According to HSEsol, Mg3Te2Se (space group Cc) has a net magnetic moment μ of 0.0 Bohr magnetons per atom. According to r2SCAN+U, Bi2CrFeO6 (space group Pc, #7) has a net magnetic moment μ of 0.0 Bohr magnetons per atom. At the r2SCAN meta-GGA level, TaNb5InSb (space group P4mm) shows a net magnetic moment μ of 0.0 Bohr magnetons per atom. According to r2SCAN meta-GGA, Ti10Ta5C12 (space group P31m) has a net magnetic moment μ of 0.0 Bohr magnetons per atom. According to r2SCAN meta-GGA, spinel CdGa2O4 (space group Fd-3m) has a net magnetic moment μ of 0.0 Bohr magnetons per atom. According to r2SCAN meta-GGA, CoH4Ni2 (space group P4/mmm, #123) has a net magnetic moment μ of 0.0 Bohr magnetons per atom. According to r2SCAN meta-GGA, Be6Li (space group R-3, #148) has a net magnetic moment μ of 0.0 Bohr magnetons per atom. According to r2SCAN+U, Li2O4TiZn (space group Pmn21, #31) has a net magnetic moment μ of 0.0 Bohr magnetons per atom. According to r2SCAN+rVV10, In4SeS3 (space group Pm) has a net magnetic moment μ of 0.0 Bohr magnetons per atom. At the r2SCAN meta-GGA level, BaGe2Pt3 (space group P6/mmm, #191) shows a net magnetic moment μ of 0.0 Bohr magnetons per atom. At the r2SCAN meta-GGA level, CeO16Zr7 (space group I-4m2, #119) shows a net magnetic moment μ of 0.0 Bohr magnetons per atom. According to r2SCAN+rVV10, Cu3Ge4HgLi8 (space group P-43m, #215) has a net magnetic moment μ of 0.0 Bohr magnetons per atom. At the r2SCAN+rVV10 level, Ba11Cd6Sb12 (space group C2/m) shows a net magnetic moment μ of 0.0 Bohr magnetons per atom. At the HSE06 hybrid DFT level, CaGe3Se4 (space group R3, #146) shows a net magnetic moment μ of 0.0 Bohr magnetons per atom. According to r2SCAN meta-GGA, Al9MgNi6Tb2 (space group P6/mmm, #191) (remark: 4f moments left out) has a net magnetic moment μ of 0.0 Bohr magnetons per atom. At the r2SCAN meta-GGA level, B3F5O2 (space group P21/c, #14) shows a net magnetic moment μ of 0.0 Bohr magnetons per atom. According to r2SCAN meta-GGA, PdZn (space group Cmmm, #65) has a net magnetic moment μ of 0.0 Bohr magnetons per atom. At the r2SCAN+rVV10 level, Mo2S2Se4Si (space group P-3m1, #164) shows a net magnetic moment μ of 0.0 Bohr magnetons per atom. At the r2SCAN meta-GGA level, Al2GeO5 (space group Imm2, #44) shows a net magnetic moment μ of 0.0 Bohr magnetons per atom. At the r2SCAN meta-GGA level, GdRu2Ta (space group Fm-3m, #225) (remark: the magnetic order is undecided) shows a net magnetic moment μ of 1.7 Bohr magnetons per atom. According to r2SCAN meta-GGA, Mg2S4Th (space group Imma, #74) has a net magnetic moment μ of 0.0 Bohr magnetons per atom. At the r2SCAN meta-GGA level, F6HfZn (space group R-3, #148) shows a net magnetic moment μ of 0.0 Bohr magnetons per atom. At the r2SCAN meta-GGA level, B12Ge3Sn (space group Imm2, #44) shows a net magnetic moment μ of 0.0 Bohr magnetons per atom. At the HSE06 hybrid DFT level, CsF3V (space group Pm-3m, #221) shows a net magnetic moment μ of 0.0 Bohr magnetons per atom.